First-principles data

Within mBEEF, O6ScTaZr [P4_2nm] ([001], [110] shear strain component = +0.75%) is found to have a reciprocal of the direction-averaged inverse hole effective mass of 2.145 m0.
C2H12Ga2N2 [P2_1/c] was studied in r2SCAN+rVV10 (remark: doubtful), where its reciprocal of the direction-averaged inverse hole effective mass equals 2.461 m0.
Within PBEsol, zincblende beryllium telluride (-0.8% biaxial strain parallel to (111)) is found to have a reciprocal of the direction-averaged inverse hole effective mass of 0.277 m0, an elastic strain energy of 1.284 meV per atom and a mean in-plane stress σ_∥ (positive = tensile) of -1.183 GPa.
Within r2SCAN, GeO4Si [I-4] ([100], [001] shear strain component = +5.4%) (remark: doubtful: two programs disagree under PBEsol) is found to have a reciprocal of the direction-averaged inverse hole effective mass of 4.152 m0.
Within LDA, cubic double perovskite barium yttrium niobate (+1% strain along the [111] axis, no transverse cell relaxation) (remark: doubtful) is found to have a reciprocal of the direction-averaged inverse hole effective mass of 1.385 m0.
Experiment gives SnSe (orthorhombic, distorted NaCl, Pnma) a hole mass of 0.15 m_e. beta-stannous selenide [Cmcm] was studied in mBJ, where its reciprocal of the direction-averaged inverse hole effective mass equals 0.120 m0.
Within optB86b-vdW, 1T-platinum disulphide is found to have a reciprocal of the direction-averaged inverse hole effective mass of 0.542 m0.
Cu2CaSiSSe3 [Cm] was studied in r2SCAN, where its reciprocal of the direction-averaged inverse hole effective mass equals 0.697 m0, its modulus of rigidity (Hill average) equals 17.61 GPa, its isotropic Young's modulus in the Voigt–Reuss–Hill (VRH) scheme equals 48.08 GPa, its Poisson's ratio (Voigt–Reuss–Hill average) equals 0.365 and its polycrystalline P-wave velocity equals 4.356 km/s.
Within revTPSS, SiI3At [Pmn21] (at 4 GPa) is found to have a reciprocal of the direction-averaged inverse hole effective mass of 0.670 m0.
CsSrCaO6Br [R3] (on the lattice of CsSrCaO6I) was studied in LDA (remark: doubtful), where its reciprocal of the direction-averaged inverse hole effective mass equals 4.275 m0.
Within PBEsol, I2KTl [R-3m] (at 4 GPa) is found to have a reciprocal of the direction-averaged inverse hole effective mass of 0.605 m0.
Within rVV10, ClITeZr [R3m] is found to have a reciprocal of the direction-averaged inverse hole effective mass of 0.829 m0.
Pb2Te3 [C2/c] was studied in r2SCAN, where its reciprocal of the direction-averaged inverse hole effective mass equals 0.192 m0.
AgAl2LiSe4 [I-42m] was studied in PBEsol (remark: doubtful), where its reciprocal of the direction-averaged inverse hole effective mass equals 0.860 m0.
Within rVV10, C10H4F3NO2S [P21/c] (remark: doubtful) is found to have a reciprocal of the direction-averaged inverse hole effective mass of 4.885 m0.
Ag2CuO4P [P1] (uniaxial strain ∥ [001]: -1.6%) was studied in r2SCAN, where its reciprocal of the direction-averaged inverse hole effective mass equals 2.657 m0, its elastic strain energy equals 0.793 meV per atom and its uniaxial stress (tension positive) equals -1.010 GPa.
Within AM05, ILiO2 [C2/c] (remark: doubtful: the gap is so narrow that the bands may be inverted) is found to have a reciprocal of the direction-averaged inverse hole effective mass of 0.572 m0.
Cl4Cs2I2Te [I4/m] was studied in r2SCAN, where its reciprocal of the direction-averaged inverse hole effective mass equals 2.005 m0, its modulus of rigidity (Hill average) equals 5.93 GPa, its isotropic Young's modulus in the Voigt–Reuss–Hill (VRH) scheme equals 15.19 GPa, its elastic tensor component C11 equals 19.97 GPa and its elastic tensor component C12 equals 7.08 GPa.
Within GLLB-SC, KLiNb2S6 [R3] is found to have a reciprocal of the direction-averaged inverse hole effective mass of 0.826 m0.
Within r2SCAN+rVV10, GeO5Sc2 [C2/c] (uniaxial strain ∥ [010]: -1%) (remark: doubtful) is found to have a reciprocal of the direction-averaged inverse hole effective mass of 2.838 m0.
As4BCs6Ga [C2] was studied in PBEsol (remark: doubtful), where its reciprocal of the direction-averaged inverse hole effective mass equals 2.096 m0.
Within r2SCAN, CaI6RbSb [P312] (remark: doubtful) is found to have a reciprocal of the direction-averaged inverse hole effective mass of 7.565 m0.
Within PBEsol, Ag2CdCl4 [C2/m] (with the lattice vectors of K2CdCl4) (remark: doubtful) is found to have a reciprocal of the direction-averaged inverse hole effective mass of 1.023 m0.
Within rev-vdW-DF2, cyclododecasulfur (elemental sulfur) (at 3 GPa) is found to have a reciprocal of the direction-averaged inverse hole effective mass of 1.063 m0.